Relaxed structures from a DFT study of interstitial Ge at the 90° Shockley partial in Si (Fd-3m)

They can include metastable forms and reference structures, such as a clean host or a free molecule. Learned potentials proposed many of the starting structures, and made any amorphous part.

The defect in the dipole's cell (GeSi576, charge +2), relaxed in r2SCAN with forces of up to 0.16 eV/Å left:
577
Lattice="18.8602 -18.9094 0.0129 21.0645 18.9094 -0.0214 0 0 15.3992" pbc="T T T"
Si 19.65 -16.15 0.02
Si 21.837 -15.354 0.02
Si 15.095 -12.965 0.009
Si 21.737 -12.999 0.012
Si 17.314 -12.186 0.013
Si 23.921 -12.178 0.009
Si 10.557 -9.842 0.01
Si 17.267 -9.823 0.009
Si 23.881 -9.842 0.003
Si 19.491 -9.049 0.008
Si 19.509 -6.689 0.008
Si 8.256 -5.885 0.009
Si 15.068 -5.886 0.003
Si 21.736 -5.909 0.003
Si 34.778 -3.587 -0.001
Si 15.159 -3.522 0.003
Si 21.827 -3.549 0.002
Si 30.48 -2.952 0.014
Si 3.68 -2.762 0.021
Si 17.431 -2.749 0.004
Si 17.732 -0.401 0.014
Si 36.687 -0.395 -0.009
Si 1.099 0.398 0.038
Si 19.974 0.401 0.002
Si 27.109 2.648 -0.001
Si 20.263 2.75 0.008
Si 7.343 2.786 0.001
Si 34.055 2.778 -0.007
Si 13.743 2.896 0.015
Si 29.422 3.413 0.022
Si 22.517 3.539 0.01
Si 15.95 3.613 0.006
Si 36.267 3.582 -0.007
Si 29.403 5.82 0.011
Si 16.013 5.949 0.004
Si 22.622 5.898 0.005
Si 18.223 6.717 0.002
Si 24.87 6.665 0.011
Si 31.639 6.673 -0.005
Si 24.897 9.035 0.004
Si 18.244 9.063 0.001
Si 13.845 9.815 -0.004
Si 27.132 9.818 0.013
Si 20.453 9.851 -0.002
Si 13.824 12.145 -0.003
Si 20.419 12.207 -0.004
Si 27.103 12.196 0.001
Si 16.001 12.973 -0.009
Si 22.63 12.992 -0.004
Si 22.536 15.35 -0.004
Si 18.089 16.15 -0.01
Si 3.359 -0.403 0.086
Si 7.63 0.424 0.073
Si 13.34 0.616 0.263
Si 11.13 0.617 1.256
Si 11.712 -3.423 1.806
Si 10.579 2.868 1.759
Si 16.339 -16.129 1.943
Si 18.541 -15.339 1.946
Si 18.428 -12.985 1.939
Si 25.025 -12.965 1.921
Si 13.966 -12.18 1.939
Si 20.634 -12.206 1.936
Si 20.584 -9.854 1.932
Si 13.923 -9.808 1.929
Si 27.18 -9.828 1.901
Si 22.788 -9.072 1.932
Si 29.4 -9.105 1.919
Si 9.434 -9.039 1.94
Si 16.156 -9.03 1.939
Si 29.382 -6.785 1.924
Si 16.171 -6.662 1.94
Si 22.791 -6.731 1.931
Si 9.432 -6.635 1.929
Si 25 -5.982 1.92
Si 31.582 -6.02 1.938
Si 18.415 -5.895 1.936
Si 11.683 -5.821 1.868
Si 25.024 -3.651 1.921
Si 31.557 -3.693 1.945
Si 4.832 -3.54 1.949
Si 18.509 -3.534 1.939
Si 27.225 -2.964 1.937
Si 20.759 -2.751 1.93
Si 33.69 -2.795 1.927
Si 14.047 -2.698 1.907
Si 21.046 -0.403 1.914
Si 33.472 -0.436 1.897
Si 23.327 0.38 1.869
Si 31.285 0.448 1.898
Si 37.725 0.421 1.922
Si 23.636 2.729 1.916
Si 30.672 2.733 1.947
Si 4.081 2.757 1.936
Si 16.965 2.76 1.933
Si 25.941 3.463 1.91
Si 6.232 3.603 1.905
Si 19.192 3.551 1.931
Si 32.898 3.566 1.928
Si 12.712 3.731 1.919
Si 26.006 5.846 1.918
Si 19.297 5.906 1.925
Si 32.806 5.927 1.922
Si 12.735 6.038 1.925
Si 28.27 6.602 1.944
Si 21.523 6.696 1.925
Si 8.344 6.759 1.859
Si 14.945 6.751 1.928
Si 28.277 9.013 1.932
Si 14.946 9.081 1.93
Si 21.555 9.056 1.923
Si 23.782 9.839 1.923
Si 17.146 9.858 1.921
Si 17.108 12.203 1.917
Si 23.755 12.205 1.922
Si 19.303 12.996 1.917
Si 25.978 13.002 1.924
Si 19.204 15.349 1.911
Si 21.394 16.145 1.915
Si 21.092 18.505 1.928
Si 7.055 -2.709 1.956
Si 27.62 -0.679 2.031
Si 14.521 -0.371 2.007
Si 4.486 0.411 2.006
Si 16.737 0.406 1.958
Si 6.796 -0.343 2.11
Si 29.744 -0.722 3.082
Si 11.23 -0.342 3.462
Si 9.472 3.681 3.695
Si 26.081 -9.09 3.837
Si 12.779 -9.022 3.847
Si 26.066 -6.766 3.849
Si 12.787 -6.625 3.825
Si 34.796 -3.579 3.849
Si 30.401 -2.904 3.813
Si 10.652 -2.648 3.753
Si 24.259 -0.425 3.841
Si 26.487 0.323 3.822
Si 34.46 0.43 3.828
Si 20.271 2.749 3.85
Si 13.686 2.783 3.823
Si 22.526 3.535 3.836
Si 15.992 5.912 3.848
Si 22.632 5.899 3.841
Si 9.452 6.005 3.761
Si 18.207 6.694 3.847
Si 24.882 6.67 3.835
Si 11.645 6.771 3.846
Si 18.234 9.046 3.841
Si 24.914 9.048 3.839
Si 11.637 9.091 3.849
Si 20.443 9.839 3.845
Si 27.153 9.847 3.844
Si 20.41 12.196 3.841
Si 27.146 12.243 3.842
Si 16.007 12.982 3.841
Si 22.618 12.982 3.843
Si 22.517 15.339 3.84
Si 18.107 16.152 3.839
Si 19.656 -16.145 3.873
Si 21.842 -15.345 3.872
Si 15.097 -12.973 3.866
Si 21.737 -12.996 3.863
Si 17.316 -12.193 3.867
Si 23.929 -12.204 3.857
Si 10.548 -9.861 3.864
Si 23.881 -9.864 3.855
Si 17.269 -9.832 3.861
Si 19.491 -9.056 3.859
Si 19.508 -6.698 3.858
Si 28.284 -6.076 3.861
Si 15.048 -5.864 3.863
Si 21.729 -5.913 3.857
Si 8.319 -5.806 3.862
Si 28.265 -3.773 3.854
Si 21.817 -3.559 3.859
Si 15.115 -3.489 3.869
Si 8.306 -3.391 3.854
Si 3.654 -2.77 3.863
Si 24.04 -2.78 3.854
Si 17.407 -2.739 3.864
Si 3.339 -0.409 3.874
Si 17.708 -0.391 3.916
Si 36.696 -0.396 3.853
Si 1.108 0.406 3.855
Si 13.426 0.427 3.899
Si 19.977 0.399 3.865
Si 27.016 2.644 3.855
Si 34.059 2.776 3.852
Si 7.299 2.89 3.856
Si 29.394 3.305 3.896
Si 15.901 3.559 3.852
Si 36.274 3.576 3.855
Si 29.393 5.755 3.875
Si 31.624 6.646 3.851
Si 13.843 9.848 3.856
Si 13.819 12.182 3.866
Si 7.705 0.6 4.125
Si 9.907 0.606 5.126
Si 29.561 -0.238 5.265
Si 10.45 2.849 5.627
Si 11.702 -3.432 5.739
Si 33.476 -0.434 5.744
Si 8.36 6.743 5.712
Si 16.337 -16.138 5.806
Si 18.539 -15.345 5.804
Si 18.429 -12.988 5.796
Si 25.027 -12.949 5.795
Si 13.95 -12.2 5.788
Si 20.635 -12.205 5.791
Si 20.586 -9.851 5.787
Si 13.912 -9.824 5.772
Si 27.194 -9.834 5.756
Si 22.793 -9.065 5.78
Si 29.401 -9.072 5.787
Si 9.427 -9.046 5.787
Si 16.148 -9.045 5.783
Si 29.391 -6.75 5.797
Si 16.168 -6.678 5.779
Si 22.798 -6.72 5.783
Si 9.428 -6.645 5.785
Si 25.01 -5.957 5.777
Si 18.41 -5.906 5.781
Si 31.564 -5.918 5.78
Si 11.674 -5.829 5.763
Si 4.815 -3.558 5.779
Si 25.056 -3.621 5.786
Si 31.528 -3.56 5.794
Si 18.506 -3.548 5.78
Si 27.277 -2.928 5.79
Si 20.75 -2.755 5.782
Si 33.702 -2.789 5.767
Si 7.023 -2.712 5.77
Si 14.008 -2.692 5.817
Si 27.368 -0.588 5.785
Si 21.019 -0.404 5.789
Si 4.32 0.404 5.827
Si 16.581 0.412 5.843
Si 23.245 0.403 5.773
Si 37.772 0.418 5.769
Si 23.597 2.745 5.771
Si 4.086 2.769 5.785
Si 16.954 2.754 5.778
Si 19.189 3.542 5.772
Si 25.883 3.504 5.756
Si 32.887 3.521 5.793
Si 6.243 3.625 5.801
Si 12.663 3.582 5.75
Si 12.707 5.927 5.754
Si 19.295 5.902 5.77
Si 25.981 5.874 5.765
Si 32.787 5.895 5.779
Si 28.244 6.627 5.769
Si 14.914 6.706 5.77
Si 21.525 6.686 5.767
Si 14.931 9.049 5.771
Si 21.554 9.047 5.766
Si 28.266 9.025 5.765
Si 17.139 9.829 5.763
Si 23.781 9.825 5.765
Si 17.112 12.173 5.755
Si 23.749 12.192 5.764
Si 19.304 12.985 5.766
Si 25.969 12.987 5.764
Si 19.214 15.34 5.763
Si 21.406 16.142 5.769
Si 21.15 18.509 5.776
Si 6.528 -0.377 5.885
Si 14.26 -0.332 5.945
Si 30.64 2.686 5.893
Si 31.381 0.435 6.399
Si 9.813 -0.375 7.31
Si 10.401 -2.682 7.596
Si 9.469 3.671 7.585
Si 9.445 5.993 7.636
Si 19.663 -16.148 7.727
Si 21.847 -15.347 7.724
Si 15.078 -12.99 7.718
Si 21.747 -12.991 7.715
Si 17.3 -12.199 7.718
Si 23.93 -12.164 7.711
Si 10.545 -9.862 7.714
Si 17.258 -9.835 7.713
Si 23.897 -9.823 7.706
Si 19.482 -9.055 7.711
Si 12.78 -9.049 7.697
Si 26.105 -9.045 7.681
Si 12.806 -6.664 7.674
Si 19.5 -6.696 7.711
Si 26.118 -6.705 7.697
Si 8.253 -5.884 7.706
Si 15.06 -5.894 7.705
Si 21.724 -5.911 7.708
Si 28.332 -5.941 7.716
Si 21.812 -3.554 7.711
Si 28.384 -3.594 7.74
Si 34.803 -3.631 7.676
Si 8.179 -3.512 7.697
Si 15.153 -3.527 7.704
Si 3.679 -2.766 7.722
Si 17.424 -2.753 7.706
Si 24.038 -2.765 7.707
Si 17.722 -0.403 7.715
Si 24.267 -0.41 7.702
Si 36.738 -0.41 7.688
Si 19.956 0.403 7.704
Si 26.501 0.383 7.704
Si 34.522 0.365 7.67
Si 26.973 2.71 7.688
Si 34.03 2.707 7.726
Si 7.345 2.786 7.701
Si 20.256 2.751 7.703
Si 13.749 2.894 7.712
Si 29.3 3.434 7.731
Si 22.508 3.543 7.701
Si 15.957 3.611 7.701
Si 36.242 3.556 7.712
Si 29.353 5.831 7.704
Si 16.017 5.948 7.695
Si 22.619 5.9 7.698
Si 31.604 6.645 7.7
Si 11.65 6.733 7.674
Si 18.228 6.716 7.697
Si 24.867 6.665 7.697
Si 24.894 9.034 7.695
Si 11.644 9.054 7.678
Si 18.245 9.064 7.694
Si 13.838 9.848 7.685
Si 20.457 9.845 7.694
Si 27.129 9.814 7.694
Si 13.808 12.191 7.689
Si 20.419 12.2 7.692
Si 27.101 12.193 7.69
Si 16.013 12.945 7.674
Si 22.631 12.985 7.694
Si 22.534 15.344 7.695
Si 18.103 16.135 7.683
Si 30.591 -2.815 7.812
Si 3.367 -0.405 7.796
Si 1.113 0.4 7.757
Si 7.63 0.424 7.774
Si 13.351 0.613 7.962
Si 31.189 -0.618 8.482
Si 11.137 0.615 8.952
Si 11.712 -3.421 9.505
Si 33.375 -0.616 9.459
Si 10.583 2.865 9.457
Si 16.341 -16.142 9.645
Si 18.541 -15.342 9.646
Si 18.43 -12.986 9.639
Si 25.028 -12.966 9.62
Si 13.9 -12.25 9.637
Si 20.636 -12.199 9.636
Si 13.89 -9.857 9.628
Si 20.593 -9.844 9.631
Si 27.184 -9.831 9.599
Si 16.129 -9.06 9.638
Si 29.402 -9.113 9.612
Si 9.427 -9.034 9.637
Si 22.8 -9.049 9.63
Si 29.394 -6.796 9.615
Si 16.154 -6.684 9.64
Si 22.816 -6.701 9.628
Si 9.43 -6.632 9.627
Si 18.398 -5.908 9.637
Si 25.029 -5.923 9.618
Si 11.681 -5.819 9.567
Si 25.102 -3.573 9.623
Si 4.831 -3.547 9.649
Si 18.493 -3.544 9.642
Si 33.757 -2.913 9.631
Si 20.739 -2.754 9.635
Si 27.315 -2.803 9.646
Si 14.047 -2.696 9.608
Si 20.981 -0.399 9.647
Si 27.517 -0.445 9.601
Si 23.223 0.405 9.631
Si 37.718 0.406 9.637
Si 23.596 2.747 9.63
Si 4.087 2.755 9.637
Si 16.971 2.761 9.633
Si 32.735 3.387 9.628
Si 25.886 3.509 9.637
Si 6.236 3.602 9.605
Si 19.199 3.551 9.637
Si 12.717 3.727 9.616
Si 32.723 5.805 9.619
Si 19.299 5.908 9.627
Si 25.98 5.879 9.629
Si 12.739 6.032 9.62
Si 28.24 6.644 9.64
Si 14.949 6.75 9.615
Si 21.527 6.692 9.629
Si 8.345 6.757 9.557
Si 28.263 9.038 9.625
Si 14.948 9.081 9.611
Si 21.556 9.053 9.625
Si 23.784 9.831 9.625
Si 17.15 9.852 9.619
Si 17.11 12.194 9.617
Si 23.755 12.198 9.623
Si 19.305 12.986 9.617
Si 25.978 12.995 9.622
Si 19.203 15.336 9.613
Si 21.393 16.137 9.618
Si 21.089 18.496 9.64
Si 31.588 -6.036 9.671
Si 31.586 -3.721 9.705
Si 7.053 -2.711 9.656
Si 14.528 -0.37 9.712
Si 4.489 0.409 9.713
Si 16.745 0.407 9.668
Si 30.37 2.666 9.7
Si 6.798 -0.345 9.812
Si 29.694 0.382 9.899
Si 11.232 -0.341 11.16
Si 34.296 0.348 11.445
Si 9.474 3.675 11.392
Si 23.883 -9.862 11.55
Si 26.082 -9.086 11.529
Si 12.776 -9.021 11.543
Si 26.074 -6.761 11.537
Si 12.786 -6.623 11.522
Si 28.289 -6.069 11.53
Si 28.306 -3.765 11.531
Si 24.045 -2.763 11.542
Si 10.652 -2.646 11.453
Si 24.276 -0.41 11.547
Si 36.597 -0.418 11.523
Si 26.497 0.368 11.528
Si 34.007 2.717 11.523
Si 13.688 2.784 11.524
Si 36.231 3.543 11.532
Si 15.993 5.914 11.543
Si 9.453 5.998 11.457
Si 31.611 6.652 11.545
Si 11.645 6.76 11.541
Si 18.232 9.049 11.547
Si 11.638 9.076 11.541
Si 20.444 9.838 11.548
Si 20.408 12.194 11.545
Si 27.145 12.246 11.545
Si 22.618 12.978 11.545
Si 22.514 15.335 11.544
Si 18.107 16.142 11.545
Si 19.659 -16.149 11.57
Si 21.843 -15.346 11.57
Si 15.074 -13 11.555
Si 21.738 -12.997 11.56
Si 17.297 -12.208 11.559
Si 23.929 -12.203 11.553
Si 10.548 -9.857 11.556
Si 17.261 -9.844 11.556
Si 19.485 -9.06 11.555
Si 19.508 -6.701 11.554
Si 15.046 -5.864 11.562
Si 21.73 -5.909 11.551
Si 8.318 -5.803 11.561
Si 21.822 -3.554 11.55
Si 34.813 -3.619 11.585
Si 15.114 -3.488 11.57
Si 8.306 -3.39 11.553
Si 30.444 -2.903 11.603
Si 3.652 -2.776 11.565
Si 17.403 -2.737 11.569
Si 3.335 -0.415 11.577
Si 17.706 -0.388 11.64
Si 1.101 0.401 11.563
Si 13.427 0.428 11.601
Si 19.974 0.402 11.61
Si 26.981 2.699 11.579
Si 20.271 2.752 11.567
Si 7.301 2.885 11.555
Si 22.527 3.54 11.569
Si 29.303 3.472 11.624
Si 15.903 3.561 11.55
Si 22.631 5.903 11.558
Si 29.354 5.856 11.589
Si 18.208 6.697 11.55
Si 24.88 6.675 11.563
Si 24.912 9.052 11.553
Si 13.854 9.805 11.552
Si 27.15 9.853 11.553
Si 13.839 12.124 11.564
Si 16.015 12.951 11.559
Si 7.708 0.596 11.826
Si 29.845 -0.656 11.988
Si 9.91 0.605 12.826
Si 27.736 -0.649 13.225
Si 10.449 2.848 13.327
Si 27.185 -9.848 13.447
Si 11.702 -3.43 13.438
Si 27.27 -2.926 13.433
Si 37.7 0.405 13.443
Si 31.214 0.458 13.42
Si 8.356 6.732 13.406
Si 16.323 -16.142 13.482
Si 18.528 -15.351 13.49
Si 18.423 -12.992 13.486
Si 25.022 -12.956 13.492
Si 13.958 -12.184 13.477
Si 20.63 -12.209 13.485
Si 20.584 -9.854 13.482
Si 13.92 -9.812 13.465
Si 22.791 -9.069 13.473
Si 29.393 -9.095 13.474
Si 9.431 -9.039 13.484
Si 16.155 -9.037 13.478
Si 29.379 -6.78 13.471
Si 16.175 -6.672 13.475
Si 22.799 -6.723 13.474
Si 9.43 -6.64 13.482
Si 25.009 -5.96 13.461
Si 31.581 -6.028 13.486
Si 18.417 -5.901 13.478
Si 11.676 -5.825 13.46
Si 31.543 -3.708 13.48
Si 4.816 -3.559 13.481
Si 25.059 -3.624 13.461
Si 18.515 -3.543 13.478
Si 20.762 -2.751 13.478
Si 33.671 -2.803 13.48
Si 7.024 -2.713 13.47
Si 14.008 -2.69 13.518
Si 21.079 -0.405 13.515
Si 33.41 -0.443 13.469
Si 4.322 0.402 13.524
Si 23.34 0.389 13.52
Si 23.624 2.74 13.499
Si 4.084 2.765 13.483
Si 16.95 2.759 13.483
Si 30.649 2.758 13.484
Si 19.185 3.546 13.482
Si 25.912 3.495 13.515
Si 6.24 3.62 13.498
Si 12.661 3.583 13.451
Si 32.886 3.554 13.462
Si 12.705 5.927 13.455
Si 19.293 5.905 13.477
Si 25.992 5.871 13.495
Si 32.801 5.919 13.464
Si 14.917 6.693 13.472
Si 21.522 6.69 13.478
Si 28.243 6.659 13.508
Si 14.938 9.03 13.476
Si 28.264 9.046 13.486
Si 21.553 9.05 13.473
Si 17.139 9.828 13.476
Si 23.78 9.829 13.475
Si 17.112 12.174 13.478
Si 23.749 12.194 13.469
Si 19.302 12.989 13.471
Si 25.97 12.986 13.469
Si 19.21 15.346 13.473
Si 21.401 16.144 13.472
Si 21.105 18.507 13.466
Si 6.529 -0.379 13.584
Si 14.254 -0.329 13.65
Si 16.572 0.417 13.554
Si 9.813 -0.375 15.01
Si 10.402 -2.682 15.296
Si 26.934 0.267 15.332
Si 9.467 3.671 15.285
Si 9.442 5.993 15.336
Si 26.089 -9.076 15.374
Si 12.794 -9.034 15.393
Si 12.812 -6.653 15.371
Si 26.081 -6.747 15.386
Si 28.298 -6.022 15.396
Si 28.278 -3.703 15.392
Si 8.18 -3.512 15.398
Si 24.062 -2.772 15.389
Ge 30.541 -0.593 15.36
Si 24.522 -0.442 15.385
Si 34.463 0.428 15.366
Si 11.645 6.736 15.376
Si 11.638 9.058 15.379
